Relaxed structures from a DFT study of these cases:
- an N vacancy with added H near the interface of Si3N4 on the polar faces of GaN
- an N vacancy near the interface of Si3N4 on the polar faces of GaN

They can include metastable forms and reference structures, such as a clean host or a free molecule. Learned potentials proposed many of the starting structures, and made any amorphous part.

A periodic cell (Ga75H22N145Si50, charge -2), relaxed in r2SCAN:
292
Lattice="11.4786 0 0 -0.4415 11.4701 0 -0.2932 -0.2245 23.9293" pbc="T T T"
N 10.182 1.228 0.431
N 0.057 6.624 0.533
N 9.197 4.396 0.681
N 1.708 0.424 0.826
N 7.001 1.962 0.784
N 3.854 2.702 0.842
N 0.776 3.562 0.831
N 6.149 4.969 0.76
N 3.08 5.772 0.833
N 10.575 9.631 0.773
N 4.318 11.065 0.8
N 8.342 7.331 0.886
N 5.291 8.071 0.87
N 2.22 8.855 0.869
N 7.445 10.433 0.975
Ga 8.742 2.493 1.266
Ga 10.159 7.839 1.347
Ga 9.265 10.968 1.314
Ga 0.428 1.67 1.364
Ga 5.708 3.168 1.43
Ga 10.964 4.869 1.426
Ga 4.77 6.266 1.431
Ga 1.814 7.025 1.375
Ga 0.879 10.175 1.406
Ga 6.541 0.275 1.471
Ga 3.39 0.885 1.476
Ga 2.605 4.089 1.467
Ga 7.857 5.557 1.469
Ga 7.04 8.62 1.485
Ga 3.979 9.306 1.586
N 0.375 1.742 3.331
N 8.801 2.503 3.271
N 10.975 4.83 3.339
N 1.714 7.085 3.344
N 10.151 7.846 3.294
N 9.267 10.953 3.272
N 6.537 0.195 3.404
N 3.489 0.931 3.412
N 5.664 3.255 3.377
N 2.581 3.993 3.395
N 7.884 5.55 3.376
N 4.832 6.307 3.362
N 7.109 8.634 3.353
N 0.853 10.119 3.367
N 3.991 9.303 3.502
Ga 1.696 0.447 4.005
Ga 10.107 1.244 3.993
Ga 7.01 1.988 3.987
Ga 3.908 2.725 4.037
Ga 0.817 3.511 4.003
Ga 9.21 4.272 3.991
Ga 6.096 5.041 4.048
Ga 3.049 5.806 3.989
Ga -0.025 6.602 4.022
Ga 8.383 7.349 3.998
Ga 10.559 9.648 3.974
Ga 7.49 10.427 3.974
Ga 2.171 8.851 4.054
Ga 4.353 11.119 4.104
Ga 5.417 8.004 4.296
N 6.974 1.995 5.947
N 9.186 4.281 5.937
N 2.936 5.759 5.926
N 8.395 7.344 5.935
N 10.52 9.663 5.931
N 7.517 10.504 5.906
N 1.667 0.475 5.973
N 10.097 1.257 5.953
N 3.883 2.745 5.983
N 0.785 3.51 5.955
N 6.055 5.089 5.98
N -0.076 6.579 5.964
N 2.048 8.887 5.984
N 4.279 11.149 6.021
Ga 6.955 8.655 6.394
Ga 7.837 5.587 6.543
Ga 4.647 6.584 6.513
Ga 6.517 0.166 6.576
Ga 3.438 0.96 6.622
Ga 0.368 1.748 6.628
Ga 8.735 2.495 6.577
Ga 5.647 3.292 6.587
Ga 2.559 4.021 6.596
Ga 10.956 4.794 6.582
Ga 1.702 7.084 6.589
Ga 10.109 7.888 6.596
Ga 0.787 10.169 6.627
Ga 9.224 10.94 6.594
Ga 3.865 9.187 6.718
H 5.49 9.282 6.772
N 8.742 2.494 8.538
N 5.652 3.24 8.549
N 10.975 4.789 8.545
N 7.872 5.563 8.492
N 4.774 6.3 8.543
N 1.694 7.092 8.545
N 7.005 8.596 8.478
N 6.525 0.186 8.557
N 3.421 0.987 8.591
N 0.374 1.734 8.611
N 2.559 4.027 8.566
N 10.106 7.908 8.555
N 0.786 10.166 8.612
N 9.199 10.917 8.566
N 3.813 9.383 8.692
Ga 9.183 4.301 9.112
Ga 6.104 5.039 9.118
Ga -0.068 6.599 9.133
Ga 8.319 7.356 9.095
Ga 5.22 8.101 9.102
Ga 7.418 10.366 9.133
Ga 10.068 1.229 9.188
Ga 6.973 1.97 9.165
Ga 3.883 2.766 9.208
Ga 0.82 3.522 9.236
Ga 3.014 5.818 9.178
Ga 4.291 11.155 9.174
Ga 1.694 0.452 9.291
Ga 2.08 8.86 9.256
Ga 10.519 9.684 9.274
N 9.186 4.336 11.048
N 8.341 7.373 11.031
N 10.053 1.244 11.136
N 6.136 4.989 11.096
N 2.992 5.806 11.145
N -0.072 6.632 11.063
N 5.241 8.051 11.075
N 7.42 10.387 11.132
N 4.263 11.113 11.131
N 6.982 1.956 11.152
N 3.886 2.766 11.181
N 0.816 3.53 11.246
N 2.109 8.83 11.218
N 1.714 0.438 11.304
N 10.54 9.745 11.326
Ga 10.945 4.867 11.641
Ga 6.474 0.145 11.698
Ga 8.758 2.562 11.686
Ga 7.86 5.623 11.698
Ga 4.792 6.257 11.681
Ga 10.08 7.897 11.723
Ga 6.99 8.584 11.685
Ga 3.917 9.283 11.711
Ga 5.668 3.229 11.756
Ga 1.662 7.043 11.82
Ga 9.108 10.995 11.838
Ga 3.497 0.979 11.853
Ga 0.334 1.719 11.857
Ga 2.592 4.062 11.913
Ga 0.908 10.107 12.021
H 0.176 1.535 13.397
N 6.094 -0.052 13.532
H 3.901 1.171 13.478
N 8.933 2.944 13.547
N 10.782 5.193 13.584
N 8.073 5.77 13.627
N 5 6.095 13.592
N 9.991 7.814 13.63
N 6.977 8.276 13.59
N 4.047 8.666 13.743
N 5.572 3.137 13.85
N 2.942 4.26 13.798
N 1.394 7.112 13.751
N 9.006 -0.011 13.934
H -0.023 4.528 13.993
N 1.562 9.805 13.976
H 6.542 3.371 14.087
Si 9.138 4.565 14.072
Si 8.392 7.411 14.139
H 4.255 9.61 14.104
Si 5.485 7.603 14.18
Si 4.553 4.638 14.339
Si -0.227 6.827 14.26
H 0.432 2.652 14.44
Si 5.525 1.293 14.511
Si 2.38 8.324 14.479
H 9.306 10.959 14.469
Si 6.94 11.166 14.612
Si 8.803 1.703 14.702
N 0.542 3.383 15.151
N 7.214 1.363 15.252
Si 2.168 3.887 15.261
Si 0.886 10.582 15.262
N 1.505 0.791 15.507
N 9.194 4.32 15.743
N 10.661 10.626 15.685
N 3.355 2.713 15.845
N 4.631 0.421 15.896
N 10.073 1.822 15.906
N 5.687 7.633 15.899
N 8.463 7.845 15.854
N 6.582 10.16 15.925
N -0.393 6.775 16.014
N 4.703 4.809 16.078
Si 10.6 3.445 16.164
N 2.796 8.025 16.175
Si -0.123 0.791 16.276
Si 3.009 1.151 16.279
H 9.045 5.114 16.351
N 1.95 5.233 16.398
Si 7.031 8.573 16.433
Si 9.801 7.572 16.894
Si 4.371 7.908 16.897
N 1.285 10.02 16.908
Si 5.261 10.846 16.909
H 6.4 2.017 17.036
Si 4.534 3.315 16.966
Si 0.497 5.735 17.146
Si 3.449 5.369 17.198
Si -0.369 10.188 17.305
N 4.246 9.556 17.533
N 11.066 4.19 17.605
Si 2.508 9.149 17.602
N 5.688 2.33 17.704
H 6.814 6.028 17.832
N 2.591 1.327 17.93
N 10.301 8.901 17.941
N -0.153 0.307 18.004
N 9.398 6.419 18.085
N 4.067 6.673 18.096
N 7.085 8.749 18.149
N 6.852 0.101 18.168
N 3.499 3.975 18.192
H 2.049 0.587 18.347
N 0.609 6.729 18.582
H 8.738 2.12 18.658
Si 7.928 5.973 18.791
Si 2.677 2.706 18.936
Si 7.37 10.342 18.876
Si 10.061 3.867 19.046
Si 5.911 1.256 19.144
N 9.639 2.188 19.124
N 8.356 4.407 19.328
N 2.11 8.829 19.337
Si 10.362 0.669 19.426
Si 10.572 6.491 19.367
N 8.978 10.654 19.502
Si 10.11 9.278 19.645
Si 6.505 8.107 19.718
Si 4.282 6.254 19.82
N 4.978 -0.085 19.949
Si 1.609 7.246 19.94
N 1.302 3.006 19.96
N 3.819 2.275 20.121
N 10.933 4.956 20.065
N 5.431 4.879 20.155
N 7.504 6.843 20.242
N 2.569 5.838 20.263
N 9.908 7.75 20.311
N 4.898 7.901 20.269
N 6.641 9.736 20.314
N 6.405 2.455 20.356
Si 7.122 4.017 20.436
N 2.148 0.298 20.513
Si 1.126 4.631 20.609
N -0.026 9.873 20.594
Si 1.723 10.042 20.589
Si 3.782 0.716 20.807
Si 4.901 3.348 20.755
Si 4.784 9.722 20.807
N 10.995 0.918 21.134
Si 1.136 1.579 21.058
H -0.384 10.689 21.108
Si 8.706 7.352 21.466
H 0.172 8.212 21.517
N 0.713 7.348 21.553
N 3.143 9.857 21.678
Si 7.267 10.078 21.914
N 8.37 0.273 22.14
N 7.376 4.282 22.167
N 0.781 4.812 22.312
N 8.223 8.736 22.296
N 4.529 3.614 22.41
N 9.561 6.008 22.351
N 5.534 10.13 22.398
H 7.575 0.805 22.517
N 4.086 0.913 22.48
Si 9.812 1.247 22.513
N 1.687 2.287 22.533
N 10.133 3.022 22.508
H 5.507 6.091 22.549
Si -0.147 6.223 22.657
Si 8.981 4.379 22.84
Si 0.392 3.339 23.046
Si 5.798 4.701 22.953
Si 4.059 10.801 22.984
Si 3.443 2.384 23.059
H 10.229 9.397 23.681
H 8.015 7.209 23.803
H 4.977 7.912 23.781
H 2.02 8.647 23.78
H 6.972 10.199 23.915

A periodic cell (Ga75H22N145Si50, charge -1, net moment 1 μB), relaxed in r2SCAN:
292
Lattice="11.4786 0 0 -0.4415 11.4701 0 -0.2932 -0.2245 23.9293" pbc="T T T"
H 7.26 10.167 0.053
N 10.154 1.206 0.443
N 0.023 6.616 0.54
N 9.177 4.386 0.68
N 6.137 4.944 0.747
N 1.683 0.412 0.828
N 6.996 1.926 0.78
N 3.836 2.691 0.833
N 0.752 3.545 0.83
N 3.033 5.752 0.811
N 10.54 9.617 0.786
N 4.297 11.056 0.792
N 8.284 7.351 0.949
N 5.258 8.05 0.903
N 2.179 8.844 0.854
N 7.409 10.346 1.035
Ga 8.732 2.477 1.257
Ga 9.222 10.941 1.328
Ga 6.533 0.235 1.45
Ga 0.4 1.655 1.36
Ga 5.696 3.136 1.401
Ga 10.945 4.859 1.419
Ga 4.734 6.223 1.379
Ga 1.783 7.013 1.361
Ga 10.122 7.826 1.358
Ga 0.844 10.165 1.398
Ga 3.368 0.876 1.458
Ga 2.578 4.069 1.453
Ga 7.84 5.547 1.458
Ga 3.933 9.3 1.555
Ga 6.957 8.57 1.654
N 0.35 1.722 3.332
N 8.794 2.488 3.267
N 10.966 4.821 3.336
N 4.797 6.216 3.305
N 1.692 7.077 3.34
N 10.101 7.836 3.315
N 9.212 10.917 3.302
N 6.534 0.167 3.402
N 3.47 0.922 3.4
N 5.658 3.211 3.352
N 2.558 3.969 3.386
N 7.879 5.533 3.372
N 0.817 10.11 3.366
N 3.94 9.308 3.477
N 6.947 8.566 3.553
Ga 1.68 0.438 3.995
Ga 10.087 1.219 3.993
Ga 7.012 1.963 3.968
Ga 3.899 2.714 4.017
Ga 0.798 3.493 3.995
Ga 9.209 4.255 3.983
Ga 6.104 4.986 3.995
Ga 3.016 5.774 3.965
Ga -0.048 6.594 4.016
Ga 8.346 7.319 4.042
Ga 2.132 8.848 4.038
Ga 10.531 9.635 3.984
Ga 7.445 10.394 4.034
Ga 4.343 11.129 4.071
Ga 5.176 7.896 4.283
N 7.013 1.977 5.935
N 0.812 3.516 5.95
N 9.226 4.276 5.932
N 6.141 4.991 5.93
N 3.007 5.792 5.92
N 10.53 9.661 5.943
N 1.679 0.476 5.967
N 10.106 1.243 5.956
N 3.897 2.767 5.965
N -0.038 6.586 5.961
N 8.411 7.336 5.972
N 2.095 8.905 5.982
N 7.501 10.453 5.97
N 4.314 11.243 6.002
Ga 4.841 6.442 6.372
Ga 7.883 5.56 6.548
Ga 6.557 0.196 6.601
Ga 3.431 1.011 6.622
Ga 0.381 1.753 6.625
Ga 8.763 2.499 6.58
Ga 5.674 3.245 6.577
Ga 2.584 4.046 6.588
Ga 10.988 4.799 6.583
Ga 1.746 7.095 6.58
Ga 10.146 7.883 6.608
Ga 7.067 8.636 6.608
H 5.45 9.04 6.562
Ga 3.857 9.443 6.637
Ga 0.795 10.176 6.632
Ga 9.236 10.938 6.615
N 4.812 6.366 8.418
N 8.765 2.511 8.538
N 5.67 3.263 8.535
N 11 4.807 8.541
N 7.897 5.583 8.491
N 1.726 7.114 8.529
N 6.551 0.21 8.57
N 3.443 1.002 8.584
N 0.398 1.754 8.605
N 2.59 4.051 8.552
N 10.135 7.922 8.562
N 7.053 8.649 8.574
N 3.862 9.402 8.598
N 0.814 10.179 8.608
N 9.23 10.936 8.581
Ga 9.21 4.315 9.118
Ga 6.121 5.071 9.089
Ga 3.056 5.846 9.138
Ga -0.034 6.613 9.134
Ga 8.363 7.362 9.13
Ga 5.25 8.128 9.101
Ga 10.097 1.251 9.197
Ga 6.994 2.002 9.178
Ga 3.904 2.783 9.208
Ga 0.848 3.543 9.234
Ga 2.124 8.881 9.233
Ga 7.46 10.424 9.196
Ga 4.317 11.177 9.181
Ga 1.713 0.469 9.292
Ga 10.55 9.699 9.291
N 9.203 4.351 11.048
N 8.363 7.386 11.048
N 10.073 1.26 11.141
N 6.143 5.015 11.065
N 3.024 5.825 11.109
N -0.048 6.647 11.059
N 5.254 8.068 11.059
N 4.282 11.121 11.122
N 6.998 1.98 11.153
N 3.903 2.78 11.169
N 0.837 3.547 11.237
N 2.143 8.848 11.193
N 7.441 10.415 11.168
N 1.731 0.45 11.288
N 10.562 9.76 11.332
Ga 10.964 4.882 11.645
Ga 6.486 0.172 11.712
Ga 8.778 2.577 11.692
Ga 7.873 5.633 11.7
Ga 4.808 6.275 11.684
Ga 10.105 7.91 11.735
Ga 7.007 8.6 11.689
Ga 3.938 9.298 11.73
Ga 5.678 3.25 11.751
Ga 1.689 7.06 11.806
Ga 3.507 0.992 11.859
Ga 0.358 1.735 11.855
Ga 2.613 4.081 11.903
Ga 9.135 11.016 11.871
Ga 0.934 10.12 12.017
H 0.202 1.541 13.392
N 6.1 -0.023 13.54
H 3.849 1.165 13.459
N 8.944 2.953 13.549
N 10.793 5.202 13.582
N 8.079 5.777 13.625
N 5.013 6.105 13.587
N 10.001 7.821 13.634
N 6.985 8.284 13.586
N 1.406 7.123 13.736
N 4.059 8.68 13.739
N 5.58 3.147 13.848
N 2.95 4.278 13.788
N 9.019 -0.002 13.941
H -0.015 4.535 13.995
N 1.57 9.813 13.967
H 6.55 3.388 14.083
Si 9.148 4.575 14.074
Si 8.4 7.419 14.141
H 4.265 9.619 14.115
Si 5.496 7.612 14.184
Si 4.558 4.65 14.34
Si -0.214 6.835 14.262
H 0.44 2.655 14.441
Si 5.56 1.317 14.539
Si 2.387 8.332 14.476
H 9.315 10.969 14.487
Si 6.95 11.175 14.617
Si 8.819 1.715 14.708
N 0.548 3.392 15.145
N 7.233 1.374 15.264
Si 2.172 3.899 15.254
Si 0.888 10.586 15.258
N 1.508 0.795 15.504
N 9.203 4.327 15.742
N 10.662 10.63 15.683
N 3.36 2.723 15.834
N 4.641 0.437 15.894
N 10.086 1.83 15.908
N 5.69 7.64 15.899
N 8.466 7.852 15.854
N 6.584 10.166 15.924
N -0.388 6.781 16.014
N 4.704 4.819 16.077
Si 10.61 3.452 16.165
N 2.8 8.03 16.167
Si -0.116 0.794 16.281
Si 3.011 1.162 16.272
H 9.047 5.115 16.357
N 1.949 5.243 16.393
Si 7.034 8.579 16.437
Si 9.802 7.574 16.895
Si 4.372 7.913 16.896
N 1.284 10.018 16.901
Si 5.262 10.851 16.911
H 6.408 2.034 17.048
Si 4.532 3.324 16.966
Si 0.497 5.74 17.15
Si 3.445 5.377 17.196
Si -0.369 10.187 17.304
N 4.244 9.561 17.529
N 11.069 4.195 17.608
Si 2.507 9.151 17.601
N 5.685 2.338 17.707
H 6.807 6.033 17.83
N 2.586 1.336 17.92
N 10.299 8.902 17.943
N -0.153 0.305 18.005
N 9.393 6.422 18.085
N 4.062 6.68 18.096
N 6.847 0.103 18.17
N 3.492 3.982 18.188
N 7.08 8.753 18.152
H 2.044 0.593 18.335
N 0.6 6.731 18.588
H 8.734 2.121 18.654
Si 7.921 5.975 18.789
Si 2.668 2.712 18.931
Si 7.363 10.345 18.883
Si 10.055 3.869 19.044
Si 5.902 1.255 19.145
N 9.636 2.189 19.119
N 8.348 4.407 19.322
N 2.103 8.829 19.335
Si 10.355 0.669 19.423
Si 10.561 6.495 19.373
N 8.972 10.656 19.505
Si 10.102 9.278 19.647
Si 6.498 8.108 19.719
Si 4.274 6.256 19.821
N 4.97 -0.089 19.949
Si 1.6 7.247 19.943
N 1.293 3.007 19.959
N 3.81 2.274 20.114
N 10.921 4.957 20.07
N 5.423 4.879 20.157
N 7.493 6.84 20.244
N 2.562 5.839 20.267
N 9.889 7.752 20.32
N 4.89 7.903 20.27
N 6.635 9.736 20.32
N 6.396 2.453 20.356
Si 7.113 4.015 20.428
N 2.137 0.298 20.504
Si 1.115 4.631 20.611
N -0.034 9.869 20.598
Si 1.712 10.042 20.584
Si 4.892 3.345 20.748
Si 3.771 0.715 20.798
Si 4.773 9.716 20.806
N 10.983 0.915 21.134
Si 1.124 1.577 21.052
H -0.392 10.685 21.113
Si 8.686 7.349 21.476
H 0.159 8.21 21.52
N 0.697 7.344 21.558
N 3.129 9.852 21.677
Si 7.248 10.076 21.926
N 8.355 0.263 22.155
N 7.364 4.276 22.161
N 0.761 4.807 22.316
N 8.191 8.723 22.322
N 4.515 3.609 22.404
N 9.54 6.004 22.359
N 5.519 10.122 22.406
N 4.071 0.909 22.475
Si 9.797 1.234 22.51
N 1.672 2.282 22.531
N 10.115 3.01 22.516
H 7.566 0.79 22.551
H 5.495 6.089 22.554
Si -0.169 6.218 22.655
Si 8.964 4.372 22.837
Si 5.789 4.692 22.937
Si 3.426 2.38 23.046
Si 0.374 3.33 23.042
Si 4.04 10.796 22.973
H 10.183 9.381 23.695
H 5.026 7.926 23.818
H 1.97 8.634 23.763
H 7.913 7.318 23.875

A periodic cell (Ga75H22N145Si50, charge +1, net moment 1 μB), relaxed in r2SCAN:
292
Lattice="11.4786 0 0 -0.4415 11.4701 0 -0.2932 -0.2245 23.9293" pbc="T T T"
H 7.231 10.25 0.039
N 10.146 1.234 0.449
N 0.021 6.631 0.549
N 9.176 4.408 0.69
N 1.669 0.441 0.836
N 6.984 1.971 0.803
N 3.828 2.724 0.836
N 0.755 3.571 0.839
N 6.12 4.991 0.772
N 2.136 8.859 0.802
N 10.515 9.638 0.777
N 4.291 11.108 0.769
N 3.055 5.785 0.898
N 8.282 7.365 0.947
N 5.25 8.088 0.905
N 7.399 10.392 1.026
Ga 8.731 2.502 1.244
Ga 10.122 7.841 1.343
Ga 9.213 10.975 1.313
Ga 6.518 0.275 1.432
Ga 3.356 0.913 1.438
Ga 0.387 1.686 1.354
Ga 5.68 3.176 1.401
Ga 10.942 4.877 1.417
Ga 4.75 6.272 1.418
Ga 1.767 7.035 1.359
Ga 3.882 9.356 1.434
Ga 0.816 10.191 1.363
Ga 2.573 4.087 1.465
Ga 7.84 5.56 1.458
Ga 6.975 8.613 1.594
N 0.341 1.747 3.336
N 8.788 2.504 3.268
N 10.96 4.834 3.34
N 1.681 7.095 3.35
N 10.09 7.847 3.311
N 0.781 10.136 3.343
N 9.194 10.934 3.302
N 6.522 0.198 3.395
N 3.452 0.971 3.392
N 5.645 3.269 3.367
N 2.563 4.017 3.414
N 7.87 5.547 3.383
N 4.811 6.351 3.43
N 3.843 9.417 3.356
N 6.955 8.603 3.522
Ga 7.007 1.998 3.947
Ga 1.665 0.458 3.973
Ga 10.08 1.235 3.987
Ga 3.892 2.746 4.022
Ga 0.795 3.512 3.994
Ga 9.209 4.26 3.979
Ga 6.104 5.031 4.016
Ga 3.015 5.818 3.978
Ga -0.062 6.6 4.011
Ga 8.345 7.323 4.016
Ga 5.133 8.156 4.022
Ga 2.076 8.875 3.992
Ga 10.509 9.648 3.969
Ga 7.436 10.43 4.01
Ga 4.324 11.191 4.024
N 7.02 1.953 5.924
N 9.231 4.252 5.933
N 2.083 8.877 5.943
N 10.516 9.639 5.933
N 1.681 0.457 5.951
N 10.089 1.206 5.954
N 3.906 2.748 5.976
N 0.82 3.508 5.952
N 6.154 4.973 5.958
N 3.068 5.825 5.954
N -0.037 6.564 5.96
N 8.405 7.301 5.956
N 7.433 10.365 5.969
N 4.335 11.192 5.971
H 5.727 7.631 6.325
Ga 3.821 9.431 6.531
Ga 6.558 0.187 6.604
Ga 3.426 0.982 6.622
Ga 0.376 1.729 6.624
Ga 8.768 2.476 6.59
Ga 5.688 3.189 6.597
Ga 2.579 4.017 6.607
Ga 10.99 4.777 6.596
Ga 7.914 5.519 6.576
Ga 1.729 7.083 6.598
Ga 10.155 7.861 6.609
Ga 7.167 8.585 6.646
Ga 0.782 10.165 6.623
Ga 9.217 10.904 6.619
Ga 4.823 6.135 6.667
N 8.765 2.483 8.54
N 5.676 3.22 8.544
N 11.002 4.78 8.545
N 7.891 5.55 8.507
N 1.73 7.077 8.533
N 7.021 8.614 8.546
N 3.917 9.329 8.471
N 6.556 0.179 8.557
N 3.451 0.953 8.57
N 0.394 1.719 8.594
N 2.586 4.008 8.559
N 4.801 6.262 8.569
N 10.124 7.893 8.554
N 0.825 10.138 8.586
N 9.222 10.897 8.573
Ga 9.22 4.283 9.14
Ga -0.041 6.587 9.149
Ga 8.363 7.326 9.148
Ga 5.246 8.068 9.138
Ga 10.094 1.217 9.205
Ga 7.002 1.964 9.199
Ga 3.905 2.736 9.226
Ga 6.155 4.986 9.186
Ga 3.009 5.784 9.219
Ga 2.147 8.847 9.21
Ga 7.456 10.399 9.211
Ga 4.328 11.124 9.161
Ga 1.711 0.433 9.286
Ga 0.84 3.502 9.251
Ga 10.556 9.67 9.298
N 8.355 7.364 11.048
N 10.07 1.232 11.14
N 9.207 4.33 11.058
N 6.151 4.97 11.122
N -0.05 6.624 11.063
N 5.252 8.037 11.065
N 4.284 11.074 11.094
N 6.999 1.949 11.16
N 3.903 2.744 11.173
N 0.835 3.516 11.242
N 3.012 5.791 11.151
N 2.159 8.823 11.164
N 7.437 10.385 11.165
N 1.72 0.416 11.257
N 10.562 9.732 11.32
Ga 6.478 0.145 11.721
Ga 8.781 2.554 11.708
Ga 10.969 4.857 11.667
Ga 7.881 5.61 11.734
Ga 4.805 6.241 11.712
Ga 10.104 7.888 11.745
Ga 7.005 8.576 11.709
Ga 5.672 3.2 11.791
Ga 1.683 7.043 11.823
Ga 3.94 9.27 11.757
Ga 3.491 0.947 11.862
Ga 0.359 1.699 11.859
Ga 2.61 4.038 11.935
Ga 9.135 10.992 11.888
Ga 0.94 10.094 12.013
H 3.73 1.087 13.434
H 0.221 1.503 13.394
N 6.105 -0.008 13.55
N 8.952 2.943 13.555
N 10.8 5.192 13.593
N 8.087 5.768 13.643
N 5.019 6.094 13.603
N 10.003 7.813 13.636
N 6.988 8.273 13.593
N 1.407 7.121 13.74
N 4.065 8.674 13.739
N 2.955 4.269 13.802
N 9.034 -0.02 13.934
N 5.584 3.123 13.871
H -0.01 4.527 14.016
N 1.571 9.808 13.954
H 6.556 3.375 14.092
Si 9.156 4.564 14.093
H 4.27 9.611 14.124
Si 8.406 7.413 14.157
Si 5.501 7.602 14.2
Si -0.212 6.83 14.274
Si 4.56 4.642 14.363
H 0.453 2.649 14.463
Si 2.388 8.329 14.484
H 9.331 10.954 14.49
Si 5.615 1.322 14.592
Si 6.966 11.16 14.619
Si 8.845 1.704 14.717
N 0.555 3.392 15.158
N 7.268 1.36 15.283
Si 2.178 3.899 15.273
Si 0.898 10.59 15.251
N 1.526 0.797 15.505
N 10.673 10.636 15.677
N 3.373 2.732 15.85
N 9.207 4.316 15.758
N 4.662 0.453 15.907
N 10.103 1.827 15.913
N 5.697 7.641 15.909
N 8.472 7.853 15.86
N 6.593 10.163 15.929
N -0.384 6.782 16.021
N 4.713 4.827 16.09
Si 10.619 3.45 16.184
N 2.81 8.036 16.169
Si -0.096 0.795 16.284
Si 3.024 1.17 16.282
H 9.043 5.105 16.37
N 1.955 5.25 16.399
Si 7.042 8.579 16.449
Si 9.808 7.577 16.904
Si 4.379 7.921 16.904
N 1.292 10.018 16.892
Si 5.276 10.857 16.923
Si 4.541 3.336 16.986
H 6.431 2.06 17.073
Si 3.45 5.39 17.204
Si 0.503 5.745 17.16
Si -0.36 10.188 17.299
N 4.251 9.57 17.533
N 11.078 4.203 17.622
Si 2.514 9.162 17.605
N 5.7 2.357 17.725
H 6.81 6.039 17.845
N 2.592 1.348 17.929
N 10.305 8.908 17.945
N -0.141 0.306 18.006
N 9.397 6.428 18.094
N 4.065 6.693 18.105
N 6.857 0.113 18.176
N 3.497 3.998 18.2
N 7.088 8.76 18.159
H 2.043 0.608 18.34
H 8.746 2.133 18.648
N 0.605 6.741 18.596
Si 7.926 5.985 18.802
Si 2.667 2.729 18.936
Si 7.375 10.354 18.885
N 9.644 2.199 19.121
Si 10.063 3.88 19.059
Si 5.919 1.269 19.155
N 8.355 4.42 19.346
N 2.107 8.847 19.339
Si 10.363 0.678 19.418
Si 10.565 6.507 19.38
N 8.98 10.665 19.508
Si 10.112 9.291 19.648
Si 6.501 8.12 19.725
Si 4.276 6.274 19.829
Si 1.606 7.265 19.946
N 4.977 -0.068 19.954
N 1.293 3.025 19.966
N 3.806 2.303 20.125
N 10.926 4.973 20.086
N 5.428 4.9 20.175
N 2.565 5.857 20.279
N 7.497 6.856 20.256
N 9.897 7.767 20.326
N 4.893 7.921 20.278
N 6.64 9.75 20.323
N 6.397 2.469 20.377
Si 7.113 4.034 20.442
N 2.139 0.318 20.509
Si 1.125 4.652 20.616
N -0.028 9.884 20.604
Si 1.716 10.063 20.584
Si 3.773 0.742 20.792
Si 4.893 3.366 20.758
Si 4.78 9.732 20.804
N 10.985 0.934 21.139
Si 1.127 1.596 21.054
H -0.389 10.697 21.12
Si 8.689 7.371 21.477
H 0.163 8.233 21.527
N 0.703 7.368 21.571
N 3.136 9.877 21.679
Si 7.257 10.093 21.922
N 8.359 0.284 22.15
N 7.356 4.302 22.184
N 0.774 4.831 22.33
N 8.197 8.742 22.337
N 4.511 3.643 22.418
N 9.541 6.027 22.373
N 5.528 10.147 22.411
H 7.555 0.829 22.482
N 4.074 0.947 22.469
Si 9.798 1.259 22.493
N 1.669 2.301 22.54
N 10.115 3.034 22.527
H 5.49 6.131 22.574
Si -0.168 6.237 22.647
Si 8.963 4.397 22.839
Si 5.779 4.73 22.943
Si 4.048 10.836 22.947
Si 3.421 2.412 23.04
Si 0.375 3.352 23.043
H 1.882 8.619 23.708
H 10.135 9.393 23.685
H 5.025 7.907 23.814
H 7.924 7.316 23.867
